Q: What does DFT (LDA) give for CuIr7 (space group Fm-3m, No. 225) (-1% biaxial strain in the (001) plane)?
A: The density of states within about 0.2 eV of the Fermi level is 1.326 states/eV per atom.

Task: estimate the DFT-PBEsol result for La3Ni4Ga2 (space group C2/m, No. 12) (-1.6% biaxial strain in the (100) plane).
Answer: density of states within about 0.2 eV of the Fermi level 0.810 states/eV per atom, energy relative to the unstrained cell 2.997 meV/atom and mean in-plane stress, positive in tension -1.403 GPa

Q: What does HISS+SOC give for LaAu2Li2 (space group I4/mmm, No. 139) (+0.8% biaxial strain in the (001) plane)?
A: The density of states within about 0.2 eV of the Fermi level is 0.406 states/eV per atom.

Q: What does DFT (LDA) give for β-niobium subcarbide (space group P-31m, No. 162) (-3% uniaxial strain along [11-20])?
A: The density of states within about 0.2 eV of the Fermi level is 0.458 states/eV per atom.

Task: estimate the revTPSS result for TiRhCoTl (space group F-43m).
Answer: density of states within about 0.2 eV of the Fermi level 0.426 states/eV per atom, mean Fermi velocity 3.764 10⁵ m/s, spin polarisation near the Fermi level 75.14 % and largest spin moment on one atom 1.130 μB

Task: estimate the DFT-r2SCAN result for Rh4Co5Ni (space group P-6m2, No. 187).
Answer: density of states within about 0.2 eV of the Fermi level 0.964 states/eV per atom, spin polarisation near the Fermi level -19.89 % and largest spin moment on one atom 2.034 μB

Task: estimate the DFT (LDA) result for Mg3Pt4Ga (space group P4/mmm).
Answer: density of states within about 0.2 eV of the Fermi level 0.271 states/eV per atom

Task: estimate the DFT-r2SCAN result for Mg2Ti4CN (space group P-3m1) (-2% uniaxial strain along [0001]).
Answer: density of states within about 0.2 eV of the Fermi level 0.595 states/eV per atom, energy relative to the unstrained cell 4.088 meV/atom and uniaxial stress, positive in tension -4.300 GPa